First-principles data

PBE0-D3(BJ) on r²SCAN+rVV10 geometries predicts that the reaction Si-H + H2S → Si-SH + H2 of one molecule with one Si-H bond in amorphous hydrogenated silicon carbide (a-SiC:H) containing 42 at.% hydrogen (Si40C44H60 model) (at one 1.51 Å bond picked as typical, with the attacked Si bonded to 1 H and 3 C, and the leaving H to 1 Si) (remark: not checked against measurements; the glass is a bond-switching model) has a ΔE(free molecule + empty glass → pre-reaction complex) of -0.04 eV.